Computed values

triclinic Ni13Pd2(0 1 -1) slab [P-1] by r²SCAN → surface energy per unit area 2.02 J m⁻²
monoclinic Li2TbYTe4(3 1 -1) slab [Cm] by r2SCAN+rVV10 → surface energy per unit area 0.47 J m⁻²
orthorhombic Ba2CdTe3(1 0 1) slab [Pnma] by r2SCAN+rVV10 → surface energy per unit area 0.48 J m⁻²
orthorhombic Nb2ZnN(1 5 0) slab [Cmcm] by r²SCAN → surface energy per unit area 1.77 J m⁻²
orthorhombic RbReO3(0 1 0) slab [Cmmm] by r²SCAN → surface energy per unit area 0.27 J m⁻²
cubic HgCd7Te8(3 3 1) slab [F-43m] by r2SCAN+rVV10 → surface energy per unit area 0.45 J m⁻²
Ba3Mo2O9 [R-3c], (11-26) surface by r²SCAN → surface energy per unit area 0.58 J m⁻²
hexagonal Li3Sb(OH)6Cl2(10-11) slab [P63mc] by r2SCAN+rVV10 → surface energy per unit area 0.35 J m⁻²